DFT results

| Crystal | Symmetry | Functional | Remark | Formation energy per atom [eV atom⁻¹] |
|---|---|---|---|---|
| Zr2GaC | R-3m | LAK | doubtful: it includes the strain energy of another functional's geometry | -0.78 |
| rhombohedral Mg$_2$AsPS$_6$ | No. 146 | mBEEF | doubtful: it includes the strain energy of another functional's geometry | -0.76 |
| RbNaZnS2 | C2/c | PET-OMat-S (machine-learned potential) | - | -1.02 |
| tetragonal TiHf$_3$CN$_3$ | No. 107 | MS1 | doubtful: it includes the strain energy of another functional's geometry | -1.58 |
| tetragonal ZnNi$_2$Sc$_3$ | No. 123 | PET-OMat-S (machine-learned potential) | - | -0.46 |
| tetragonal Sn$_2$In$_4$TeS | No. 82 | r2SCAN | - | -0.26 |
| rhombohedral Au$_2$Sc$_2$C | No. 166 | vdW-DF-cx | doubtful: it includes the strain energy of another functional's geometry | -0.57 |
| orthorhombic Ni$_2$Ir$_2$WMo$_3$ | No. 42 | r2SCAN | - | -0.13 |